{"formula": "MnInBr2F", "sg": "P4/mmm", "xc": "r2SCAN+U+rVV10 shifted to the HSE06 gap", "refractive index perpendicular to the c axis at 589 nm": 2.40, "c-axis refractive index at 589 nm": 2.51}
{"formula": "Sr10Mg2Fe3Mo5O30", "sg": "P-1", "xc": "r2SCAN+U shifted to the HSE06 gap", "589 nm refractive index along an indicatrix axis inclined at 33° to a": 2.12, "refractive index at 589 nm for light polarized at 37° to b": 2.28, "principal index of refraction at λ = 589 nm with vibration direction 50° from c": 2.34}
{"formula": "TlMnZrF7", "sg": "Cmcm", "xc": "r2SCAN+U shifted to the HSE06 gap", "refractive index along the a axis at 589 nm": 1.64, "refractive index nb at 589 nm": 1.64, "c-axis refractive index at 589 nm": 1.63}
{"formula": "Ruddlesden-Popper barium orthostannate", "xc": "r2SCAN shifted to the HSE06 gap", "refractive index perpendicular to the c axis at 589 nm": 1.97, "c-axis refractive index at 589 nm": 2.01}
{"formula": "Ba3LaInO6", "sg": "R-3c", "xc": "r2SCAN shifted to the HSE06 gap", "refractive index perpendicular to the c axis at 589 nm": 2.00, "c-axis refractive index at 589 nm": 2.05}
{"formula": "Sm(SeO3)Cl", "sg": "Pnma", "xc": "r2SCAN shifted to the HSE06 gap", "refractive index along the a axis at 589 nm": 1.76, "refractive index nb at 589 nm": 1.80, "c-axis refractive index at 589 nm": 1.86}
{"formula": "AgSO4 (silver(II) sulfate)", "sg": "Pnma", "xc": "r2SCAN shifted to the HSE06 gap", "refractive index along the a axis at 589 nm": 3.48, "refractive index nb at 589 nm": 4.96, "c-axis refractive index at 589 nm": 3.65}
{"formula": "SrHAsO4", "sg": "P2/c", "xc": "r2SCAN shifted to the HSE06 gap", "principal index of refraction at λ = 589 nm with vibration direction 37° from c": 1.68, "refractive index nb at 589 nm": 1.72, "589 nm refractive index along an indicatrix axis inclined at 39° to a": 1.77, "expt.": "SrHAsO4 (phase not stated): refractive index = 1.67 (at 589 nm, greatest principal value)"}
{"formula": "RbTlCl3", "sg": "R-3", "xc": "r2SCAN+rVV10 shifted to the HSE06 gap", "refractive index perpendicular to the c axis at 589 nm": 2.13, "c-axis refractive index at 589 nm": 2.00}
{"formula": "C7H18Br2N4OPdS", "sg": "P-1", "xc": "r2SCAN+rVV10 shifted to the HSE06 gap", "refractive index at 589 nm for light polarized at 42° to b": 1.67, "589 nm refractive index along an indicatrix axis inclined at 38° to a": 1.90, "principal index of refraction at λ = 589 nm with vibration direction 38° from c": 1.94}
{"formula": "Sr5Se7", "sg": "P-1", "xc": "r2SCAN+rVV10 shifted to the HSE06 gap", "589 nm refractive index along an indicatrix axis inclined at 54° to a": 2.23, "refractive index at 589 nm for light polarized at 35° to b": 2.24, "principal index of refraction at λ = 589 nm with vibration direction 22° from c": 2.90}
{"formula": "GaSiO3", "sg": "P-31m", "xc": "r2SCAN shifted to the HSE06 gap", "refractive index perpendicular to the c axis at 589 nm": 1.79, "c-axis refractive index at 589 nm": 1.84}
{"formula": "C26H26N2S4", "sg": "P1", "xc": "r2SCAN+rVV10 shifted to the HSE06 gap", "principal index of refraction at λ = 589 nm with vibration direction 27° from c": 1.80, "refractive index at 589 nm for light polarized at 16° to b": 1.95, "589 nm refractive index along an indicatrix axis inclined at 18° to a": 2.12}
{"formula": "RbCuCl2F", "sg": "I4/mcm", "xc": "r2SCAN shifted to the HSE06 gap", "refractive index perpendicular to the c axis at 589 nm": 1.84, "c-axis refractive index at 589 nm": 1.93}
{"formula": "K(NH3)OH", "sg": "C2/m", "xc": "r2SCAN+rVV10 shifted to the HSE06 gap", "refractive index approximately perpendicular to (001) at a wavelength of 589 nm": 1.52, "refractive index nb at 589 nm": 1.52, "589 nm refractive index along an indicatrix axis inclined at 9° to a": 1.53}
{"formula": "alpha-beryllium sulfate", "xc": "r2SCAN shifted to the HSE06 gap", "refractive index perpendicular to the c axis at 589 nm": 1.56, "c-axis refractive index at 589 nm": 1.55}